| crystal | system | method | remark | E_B(Sc 2p3/2) (adsorbate-free surface E_vac = 0, calibrated to one experimental line) [eV] |
|---|---|---|---|---|
| α-cristobalite SiO2(101) with 4.9 single silanols per nm² | Sc atom (in C10H10O3Sc; bonded to 6 C, and to 2 O of the surface) of the adsorbed product of the step O-Sc(C5H5)2* + O3 → O-Sc(C5H5)(C5H5O3)* (earlier: ScCp3 binds at O-H and loses Cp as CpH), coverage 0.61 per nm² | HSE06 ΔSCF on r2SCAN+rVV10 geometries | its lab check passed, but had no case like this; its calibration, in a metal, may not carry over; the product may have lower forms; less sure for a transition metal in a compound | 405.85 |